| Compound | Symmetry | Case | Method | Result |
|---|---|---|---|---|
| AlGaS2Se | Cm, monoclinic | +1.2% uniaxial strain parallel to [010] | PBEsol on HSE06 bands + spin-orbit coupling | mean mobility of electrons over crystal directions at 300 K 220.3 cm²/Vs; μ_n (∥ stress, 300 K) 242.6 cm²/Vs; mean electron mobility transverse to the applied stress at 300 K 209.1 cm²/Vs; direction-averaged hole drift mobility at 300 K 14.79 cm²/Vs; μ_p (∥ stress, 300 K) 28.18 cm²/Vs; mean transverse hole mobility μ_h (⊥ loading axis, T = 300 K) 8.101 cm²/Vs |
| Ca2N2H | C2/c, monoclinic | - | r2SCAN | formation enthalpy -0.72 eV/atom |